Simulation summary

When Hg9Te in P21, No. 4 is calculated with PBEsol, the net magnetic moment is 0.00 μB per atom.
When Li4PdZnGe2 in P-4m2 is calculated with r2SCAN, the net magnetic moment is 0.00 μB per atom.
We ran r2SCAN on KNi2(PO4)2 in R-3 (remark: the magnetic order is undecided) and found that its net magnetic moment is 0.23 μB per atom.
When TlMnTe2 in R-3m, No. 166 is calculated with r2SCAN, the net magnetic moment is 1.03 μB per atom.
When LuRe2OsSi2 in Amm2, No. 38 is calculated with r2SCAN, the net magnetic moment is 0.00 μB per atom.
When W2Os3Pd3 in P-6m2, No. 187 is calculated with r2SCAN, the net magnetic moment is 0.00 μB per atom.
We ran r2SCAN on HgGa2O2Se2 in P21, No. 4 and found that its net magnetic moment is 0.00 μB per atom.
We ran r2SCAN on AgGaB4S8 in C2, No. 5 and found that its net magnetic moment is 0.00 μB per atom.